Ba2Ir3O8 (C2/m), neutral Ir interstitial, 26-atom cell by r²SCAN (remark: doubtful: the average over energy may be far from the value at the Fermi level itself, and can even change the other way) => DOS within ~0.4 eV of EF 0.408 states/eV per atom
Ta2RuPt (I4/mmm), (100) surface, 8.1 Å film by r2SCAN+D3(BJ)-ATM+SOC => surface energy σ 3.23 J/m^2
naquite (FeSi), In incorporated on the Fe sublattice (InFe), 1 of 16 replaced by GGA-PBEsol (remark: doubtful: the moment doesn't fit the electron count, so bands are partly filled on this k-mesh) => net magnetic moment of the simulation cell (spin only) 1.579 μ_B, max. atomic spin moment ms 0.284 μ_B
ZrIr6Al5 (Cmmm), (010) surface, 6.3 Å film by GGA-PBEsol => workfunction 5.05 eV
orthorhombic Zr2ZnC (Cmcm) by BEEF-vdW => calculated energy band gap 0.00 eV
monoclinic Sc3GeTe2 (C2/c) by PET-OMat-S (machine-learned potential) => formation enthalpy -1.09 eV atom⁻¹
Ca2MnI6 (R-3), sheet, 2 layers by PBEsol+DMFT => largest paramagnetic-state d-shell local moment at long times 4.875 μ_B, maximum instantaneous local moment of a d shell 4.887 μ_B
monoclinic WNi2Pt4Cu5 (Cm) by SevenNet-l3i5 (machine-learned potential) (remark: doubtful: it relaxed to a cell whose proportions differ from the given one's by over 8%) => formation enthalpy -0.17 eV atom⁻¹